DFT results

delafossite AgAlO2 (R-3m), +3% shear strain between [0001] and [11-20]; r2SCAN meta-GGA; lowest optical phonon frequency at Γ (imaginary shown as negative): 95.02 cm-1; orientationally averaged electronic relative permittivity εr,∞: 5.305; direction-averaged n(0): 2.303
In₃BiTe₄ (I4/mmm, no. 139); DFT (PBEsol); lowest optical phonon frequency at Γ (imaginary shown as negative): 31.76 cm-1
SrPt₂Zn₃ (P6/mmm, no. 191); HSE06 hybrid DFT; lowest optical phonon frequency at Γ (imaginary shown as negative): 80.80 cm-1
TiPt₂S₃Se₃ (P3m1, no. 156), biaxially strained by -1.5% in the (0001) plane; r²SCAN+D3(BJ); lowest optical phonon frequency at Γ (imaginary shown as negative): 19.26 cm-1
TiIrZnAl (F-43m, no. 216); r2SCAN meta-GGA; lowest optical phonon frequency at Γ (imaginary shown as negative): 122.8 cm-1
Mg3Zn2S3Se2 (R3m), -2.25% uniaxial strain along [1-100]; DFT (PBEsol); lowest optical phonon frequency at Γ (imaginary shown as negative): 30.35 cm-1; orientationally averaged electronic relative permittivity εr,∞: 5.272; direction-averaged n(0): 2.296
InSiS3 (P-31m), +1% biaxial strain in the (0001) plane, other dimensions held; vdW-DF3-opt2; lowest optical phonon frequency at Γ (imaginary shown as negative): 45.61 cm-1
SnSi₃Ge₆ (Cm, no. 8), [010], [100] shear strain component = +3.38%; HSE06 hybrid DFT; lowest optical phonon frequency at Γ (imaginary shown as negative): 71.56 cm-1
LuCo₂Ge₂ (I4/mmm, no. 139); HSE06 hybrid DFT; lowest optical phonon frequency at Γ (imaginary shown as negative): 108.9 cm-1
TiC (P-6m2, no. 187); HSE06 hybrid DFT; lowest optical phonon frequency at Γ (imaginary shown as negative): -176.0 cm-1
ZrTiAs (I4/mmm, no. 139); DFT (PBEsol); lowest optical phonon frequency at Γ (imaginary shown as negative): 118.6 cm-1
ThOHI (R-3m, no. 166); r²SCAN+D3(BJ); lowest optical phonon frequency at Γ (imaginary shown as negative): 49.01 cm-1
Ni3Au2Bi (P-6m2); r2SCAN meta-GGA; lowest optical phonon frequency at Γ (imaginary shown as negative): 38.19 cm-1
SnMgSSe (P-4m2, no. 115); DFT (PBEsol); lowest optical phonon frequency at Γ (imaginary shown as negative): -69.76 cm-1
Ti4NiCu3 (P4mm); SevenNet-0 (machine-learned potential); lowest optical phonon frequency at Γ (imaginary shown as negative): -30.04 cm-1
La₂BCl (R-3m, no. 166); HSE06 hybrid DFT; lowest optical phonon frequency at Γ (imaginary shown as negative): -265.9 cm-1